Calculated properties

NiFe$_2$W (P4/mmm) by TASK (remark: doubtful) => net magnetization 0.56 Bohr magnetons per atom
IrRuEuGe$_2$ (F222) by AM05+U => theoretical energy gap 0.00 eV
HfSe$_2$I$_2$ (C2/m) by r2SCAN+D3(BJ) => average volume per atom 32.3 Å3/atom
Ag$_2$BaSiSeS$_3$ (Cm) by PET-OMat-S+D3(BJ) (machine-learned potential) => average volume per atom 23.2 Å3/atom
InPd$_2$Sr (P6$_3$/mmc), uniaxial strain ∥ [11-20]: -0.5% by HSEsol => theoretical energy gap 0.00 eV
Cs2SnTeO6 (R3) by DFT-HSE06 => theoretical energy gap 4.16 eV
PdNiCo$_4$Y$_6$ (I4/mmm), uniaxial strain ∥ [100]: -1.2% by HISS => theoretical energy gap 0.00 eV
Mg$_2$BaP$_2$O$_8$ (P-3) by DFT-HSE06 (remark: without LO-TO splitting) => ω$_{max}$(Γ) 1198 cm⁻¹
CoFe$_7$N$_2$ (I4/mmm) by DFT-HSE06 => ΔE$_f$ -0.08 eV per atom
Ni$_2$CoFe$_3$ (P4/mmm) by DFT-PBEsol => density of states within about 0.2 eV of the Fermi energy 0.946 states/eV per atom, spin polarization near the Fermi level -33.71 %, Hill shear modulus 87.20 GPa, Young's modulus (Voigt–Reuss–Hill average) 227.4 GPa, elastic tensor component C$_{11}$ 344.4 GPa, elastic tensor component C$_{12}$ 52.03 GPa
ordered CdS$_{0.25}$Se$_{0.25}$Te$_{0.5}$ (P-42m) by SCAN0 => theoretical energy gap 2.08 eV
ordered AgAuTe$_{0.5}$Se$_{0.5}$ (Cmm2) by r2SCAN+rVV10 (remark: doubtful: it includes the strain energy of another functional's geometry) => ΔH$_{mix}$ relative to Ag$_4$TeSe (P4mm) and Au$_4$TeSe (P4mm) -41.61 meV atom⁻¹